Computed values

## H diffusion along the Σ17 (410)[001] symmetric tilt grain boundary in fcc Cu
RPBE results
remark: the same calculation in r2SCAN missed its lab check
energy penalty for substitutional occupancy by H relative to its most stable state there: 0.32 eV
relative energy of interstitial H, referenced to the most stable H state there: 0.00 eV